Calculated properties

low-density amorphous structure of InGaZnO4 at 5.53 grams per cubic centimetre, In atom (neighbours O at 2.08, 2.10 and 2.24 Å; H at 1.68 Å; nearest metal In at 3.37 Å; 1.68 Å from the defect) at an O vacancy holding one H (charge 0; as H on metal; the missing O was bonded to 2 In and 1 Zn; nearest metals In at 1.9 Å, In at 2.3 Å, Zn at 2.4 Å, In at 3.2 Å and Zn at 3.3 Å) | HSE06 on r2SCAN geometries (remark: a learned potential made the glass; this form is never the stable one in HSE06) | s-channel spin population in the atom's projector augmented-wave sphere: -0.005 electrons | p-orbital spin population in the atom's PAW sphere: 0.003 electrons | local d spin magnetization in the PAW sphere: 0.005 electrons